Computed values

* Pd4SbTe [Cmc21, No. 36]: DFT-r2SCAN volume 20 Å³ per atom
* TaRh2Au [Pmmn]: DFT-r2SCAN volume 15 Å³ per atom
* YCoIn5 [P4/mmm, No. 123]: DFT-r2SCAN volume 22 Å³ per atom
* ordered Ba0.5Ca0.5OHCl [P3m1, No. 156]: DFT-r2SCAN volume 19 Å³ per atom
* MnRh6In5 [Cmmm, No. 65]: DFT-r2SCAN volume 16 Å³ per atom
* Y2FeRu5B2 [P4/mbm, No. 127]: DFT-r2SCAN volume 14 Å³ per atom
* SrNi5Sb3 [Cmcm, No. 63]: DFT-r2SCAN volume 18 Å³ per atom
* CsCeSiS4 [Pnma, No. 62]: r2SCAN+rVV10 volume 27 Å³ per atom
* LiBaPuO5 [C2/c, No. 15]: DFT-r2SCAN volume 16 Å³ per atom
* α-uranophane (CaU2Si2O10(OH)2·5H2O): DFT-r2SCAN volume 11 Å³ per atom
* MnPdCl6 [P-31m, No. 162]: r2SCAN+U+rVV10 volume 25 Å³ per atom
* La4RuIr2 [C2/m, No. 12]: DFT-r2SCAN volume 26 Å³ per atom
* YGa2Al [Pnma, No. 62]: DFT-r2SCAN volume 20 Å³ per atom
* Rb2TlAgBr6 [P21/c, No. 14]: r2SCAN+rVV10 volume 32 Å³ per atom
* BaRh3Ge2 [P6/mmm, No. 191]: DFT-r2SCAN volume 18 Å³ per atom
* Tl2SbOF5 [I4mm, No. 107]: r2SCAN+rVV10 volume 18 Å³ per atom
* V(BF4)2 [C2/m, No. 12]: r2SCAN+U+rVV10 volume 11 Å³ per atom
* Hf3Pd2Si4 [C2/m, No. 12]: DFT-r2SCAN volume 16 Å³ per atom
* CrTiF6 [P-1, No. 2]: r2SCAN+U volume 13 Å³ per atom
* Y4ScIn3 [R-3m, No. 166]: DFT-r2SCAN volume 27 Å³ per atom
* C7H8IN [P212121, No. 19]: r2SCAN+rVV10 volume 11 Å³ per atom
* CaAu4Ga4 [P42/nmc]: DFT-r2SCAN volume 20 Å³ per atom
* La2Pt5Ga4 [Fmmm, No. 69]: DFT-r2SCAN volume 19 Å³ per atom
* Ag2In4Sn [Cm, No. 8]: DFT-r2SCAN volume 25 Å³ per atom
* Cs3Ge2Cl7 [I4/mmm, No. 139]: r2SCAN+rVV10 volume 31 Å³ per atom
* Au4Ga2Sn5 [C2/m, No. 12]: DFT-r2SCAN volume 23 Å³ per atom
* K2AgNpCl8 [P2/m, No. 10]: r2SCAN+U volume 31 Å³ per atom
* Zn3GaAlSe6 [R3, No. 146]: DFT-r2SCAN volume 24 Å³ per atom
* NbReSi [Ima2, No. 46]: DFT-r2SCAN volume 15 Å³ per atom
* CsAgYBr6 [C2, No. 5]: r2SCAN+rVV10 volume 39 Å³ per atom
* La3PdO6 [R-3, No. 148]: DFT-r2SCAN volume 16 Å³ per atom
* TiOCl3 [P21]: r2SCAN+rVV10 volume 24 Å³ per atom